Calculations on interstitial O near the interfaces of the ZrO2/SiO2 stack on Si(001) (0.2 Å into the amorphous SiO2 from interface 3, the second interface of SiO2 with ZrO2, bonded to 1 O + 2 Zr at charge 0, bonded to 2 Zr at charge -2, Fermi level at the VBM of Si, against O2 molecules) with HISS (remark: one site in one model; the defect moves or rebonds away from this site; not converged with the cell's size; its depth differs with its charge; not checked against measurements) yield a formation energy (charge -1) of 0.96 eV and a formation energy (charge -2) of -0.37 eV.